{"formula": "SrAgCu2Sb2", "sg": "P-3m1", "case": "potassium at the strontium position (KSr), 1 in every 4 substituted", "xc": "SG4", "substitutional energy [eV]": 1.55}
{"formula": "RuCo2Ni", "sg": "P-6m2", "case": "Fe substituting for Ru, 1 in 9", "xc": "GGA-PBEsol", "substitutional energy [eV]": -0.38}